First-principles data

methylated amorphous SiO2 with 2.8 Si-CH3/nm² and 1.4 OH/nm² (model of SiOCH), trihydrido(trimethylamine)aluminium adsorbed on a full inhibitor layer of (dimethylamino)trimethylsilane (bound by SiMe3(NMe2) + H* → SiC3H9* + C2H7N; 0.7 per nm²), 1.45 nm² cell by transition-state theory on HSE06-D3(BJ)//r²SCAN+rVV10 (remark: not checked against measurements; one patch of a glass that a learned potential made; the slab may have a lower form; with estimated vibrations) -> Arrhenius activation energy of molecular desorption (250 °C) 0.48 eV, log10 of the rate constant of molecular desorption in s⁻¹ (150 °C) 10.6, log10 of the rate constant of molecular desorption in s⁻¹ (250 °C) 11.7, log10 of the rate constant of molecular desorption in s⁻¹ (350 °C) 12.5
a-HfO2 slab with 6.7 surface OH per nm², reaction O-[C4H12NSi]* + MoO2Cl2 → O-MoO2Cl* + [C4H12NSi]Cl at a full inhibitor layer of bis(dimethylamino)dimethylsilane (bound by SiMe2(NMe2)2 + H* → SiC4H12N* + C2H7N; 1.7 per nm²), less one molecule per cell,, 1.19 nm² cell, gas at 10 Pa by transition-state theory on r²SCAN+rVV10 (remark: not checked against measurements; one patch of a glass that a learned potential made; with estimated vibrations) -> log10 of the prefactor of the reaction from the adsorbed state in s⁻¹ (400 °C) 13.2, log10 of the rate constant of the reaction from the adsorbed state in s⁻¹ (400 °C) -1.1
(110)-oriented W with a (2×1) superstructure of O in threefold hollows (one O per two surface W atoms), reaction [C6H6N]* + MoO2Cl2 → Cl* + [C6H6N]MoO2Cl at a full inhibitor layer of aniline (bound by aniline → C6H6N* + ½ H2; 3.5 per nm²), 1.70 nm² cell, gas at 10 Pa by transition-state theory on optB88-vdW//r²SCAN+rVV10 (remark: not checked against measurements; an unconfirmed saddle; with estimated vibrations) -> Arrhenius activation energy of the reaction from the adsorbed state (400 °C) 1.70 eV, log10 of the rate constant of the reaction from the adsorbed state in s⁻¹ (400 °C) -0.9, log10 of the reverse rate constant in s⁻¹ (400 °C) 4.3, log10 of the reaction probability per collision (400 °C) -15.0
bare Cu(111), reaction [C4H9S]* + RuCpEt(CO)2 → Et* + [C4H9S]Ru(C5H5)(CO)2 (RuCpEt(CO)2 = dicarbonyl(cyclopentadienyl)(ethyl)ruthenium) at a full inhibitor layer of butanethiol (bound by BuSH → C4H9S* + ½ H2; 6.1 per nm²), less one molecule per cell,, 1.48 nm² cell, gas at 10 Pa by transition-state theory on r²SCAN+rVV10 (remark: not checked against measurements; from a constrained structure, not a true saddle; the final products' energy is unknown; with estimated vibrations) -> log10 of the net rate per site in s⁻¹, ignoring competing reactions (150 °C) -45.7, log10 of the net rate per site in s⁻¹, ignoring competing reactions (250 °C) -37.3, log10 of the net rate per site in s⁻¹, ignoring competing reactions (350 °C) -31.6
bare TiN(100), reaction Mo(cht)(CO)3 → Mo(cht)(CO)2* + CO* (Mo(cht)(CO)3 = tricarbonyl(cycloheptatriene)molybdenum) at a full inhibitor layer of pyridine (bound by pyridine → C5H4N* + ½ H2; 4.5 per nm²), 1.78 nm² cell, gas at 10 Pa by transition-state theory on rev-vdW-DF2//r²SCAN+rVV10 (remark: not checked against measurements; from a constrained structure, not a true saddle; its electronic state is in doubt; the final products' energy is unknown; with estimated vibrations) -> log10 of the net rate per site in s⁻¹, ignoring competing reactions (150 °C) -81.4, log10 of the net rate per site in s⁻¹, ignoring competing reactions (250 °C) -66.5, log10 of the net rate per site in s⁻¹, ignoring competing reactions (350 °C) -56.3
bare Ru(0001), bis(ethylcyclopentadienyl)ruthenium adsorbed on a full inhibitor layer of imidazole (bound by imidazole → C3H3N2* + ½ H2; 4.4 per nm²), 1.57 nm² cell, gas at 10 Pa by transition-state theory on r²SCAN+rVV10 (remark: not checked against measurements; with estimated vibrations) -> log10 of the equilibrium fractional coverage by the intact molecule, ignoring reactions (250 °C) -8.9